Simulation summary

HSE12s run on O₂Zr, (110)-oriented film, about 7 Å thick finished: valence band maximum below the vacuum level = 6.99 eV
DFT-PBEsol run on Al₃Au₄ (I4/mmm, no. 139) (remark: without LO-TO splitting) finished: maximum zone-center phonon frequency (no LO-TO splitting) = 348 1/cm
HISS run on PdPt₃Si₄Sr₂ (P4̄m2, no. 115) finished: average DOS within approximately ±0.4 eV of the Fermi level = 0.359 states/eV per atom
r²SCAN+rVV10 run on F₆MnSr (R3̄m, no. 166), (112̄0) slab, 7.1 Å film finished: conduction band minimum below the vacuum level = 5.74 eV
r²SCAN+rVV10+SOC run on CaRh₃Sn₂ (P6mm, no. 183), Sr_Ca center, 1 in 6 finished: substitution energy = 0.00 eV
DFT-r2SCAN run on Ba₃O₅Si (P4̄3m, no. 215) finished: calculated electronic band gap = 3.44 eV
DFT-PBEsol run on wurtzite MgSe (P6₃mc, no. 186), Ir_Mg center, 6.25% Ir finished: net spin magnetic moment per cell = 3 Bohr magnetons, max. atomic spin moment m_s = 1.486 Bohr magnetons
DFT-r2SCAN run on InMnV₆ (Pm3̄, no. 200), In_Mn[0] center, 32-atom cell finished: average outward movement of the atoms coordinating the defect site = 0.154 Å, largest atomic shift in the host crystal = 0.167 Å
r²SCAN+SOC run on IrPTe (Pbca), (001) surface, 6.1 Å film finished: valence band maximum below the vacuum level = 5.15 eV
DFT-r2SCAN run on ordered CdS₀.₂₅Se₀.₂₅Te₀.₅ (Amm2, no. 38), Fᵢ[0] center, 32-atom cell finished: largest atomic shift in the host crystal = 0.273 Å
DFT-r2SCAN run on MgZn4Te5 (I-4m2), Sb substituting for Te (site 1 of 3), 1 in 25 finished: calculated largest energy gap near the Fermi level = 1.815 eV, calculated HOMO-LUMO energy gap ΔE_HL = 0.000 eV
DFT-r2SCAN run on VIr6Rh (P4/mmm), Ta substituting for V, 1 in 4 finished: substitution energy = -0.45 eV
mBEEF run on AsIrZr (Imm2, no. 44), (100) slab, 4.1 Å film (remark: doubtful: it includes the strain energy of another functional's geometry) finished: specific surface energy = 1.74 J/m2
r²SCAN+D4 run on 12H-CdI2 (P-3m1), sheet, 1 layer (remark: doubtful: it includes the strain energy of another functional's geometry) finished: formation energy from the elements = -0.89 eV per atom
r²SCAN+rVV10 run on AsPd₂Se (P2₁/c, no. 14), (001) slab, 11.4 Å film (remark: doubtful: it includes the strain energy of another functional's geometry) finished: specific surface energy = 1.07 J/m2
HISS run on F₂O₉Pb₂Ti₄ (C2/m, no. 12), v_Ti[0] center (next to 1 F and 5 O), 34-atom cell finished: calculated HOMO-LUMO energy gap ΔE_HL = 1.227 eV, net spin magnetic moment per cell = 2 Bohr magnetons, max. atomic spin moment m_s = 0.842 Bohr magnetons